Computed values

Within r2SCAN, DyHoMgS4 (No. 74) is found to have a VB1–VB2 splitting of 0.00 eV.
Within r2SCAN+U+rVV10, MoC3OS2Cl7 (No. 7) is found to have a per-atom electron population of the occupied Mo(4d) states of 3.8, a VBM-referenced center of mass of the occupied Mo 4d partial DOS of -3.86 eV, a per-atom electron population of the occupied C(2p) states of 2.3, a VBM-referenced center of mass of the occupied C 2p partial DOS of -5.76 eV, a per-atom electron population of the occupied O(2p) states of 4.4 and a VBM-referenced center of mass of the occupied O 2p partial DOS of -3.95 eV.